First-principles data

GaB₇In₄P₈As₄ in Fmm2, orthorhombic by DFT (PBEsol) -> electronic density of states near the Fermi level (within about 0.4 eV) 0.083 states/eV per atom, alloy formation enthalpy from the Pmm2 parent compounds Ga₂InP₂As and B₂InP₂As 27.85 meV atom⁻¹
CdI2-type hafnium ditelluride, Sc atom occupying a Hf lattice site, 1 in 9 by HSE06+D3(BJ) (remark: doubtful) -> electronic density of states near the Fermi level (within about 0.4 eV) 0.138 states/eV per atom
Fe₁₃Si₃ in Pm3̄m, cubic, neutral Fe vacancy (site 4 of 4), 32-atom cell by DFT (PBEsol) (remark: doubtful) -> electronic density of states near the Fermi level (within about 0.4 eV) 1.001 states/eV per atom, spin polarization near the Fermi level 13.63 %, total spin moment per cell 43.04 μ_B
BaSrPt2Ga2 in P-3m1, Rb substituting for Ba, 1 in 4 by SOGGA -> electronic density of states near the Fermi level (within about 0.4 eV) 0.594 states/eV per atom